Calculated properties

Within PET-MAD-S 1.6+D3(BJ) (machine-learned potential), Ge on the As site (next to 4 In) in In₃GaPAs₃ (P1) (1/12 substitution) is found to have a substitution energy E_sub of 1.45 eV. CdZn₅O₆ (Cm) was studied in DFT-PBEsol, where its electron effective mass m* equals 0.09 m₀. Within MS-B86bl, the CaMnRhP₂ (100) surface (I4̄m2) (3.9 Å thin film) (remark: doubtful: it includes the strain energy of another functional's geometry) is found to have a surface formation energy of 1.14 J m⁻². Within rVV10, a neutral Hf-on-Zr antisite in HfZr3Se8 (R-3m) (24-atom cell, from the pure elements) is found to have a defect formation enthalpy ΔHf of 0.11 eV.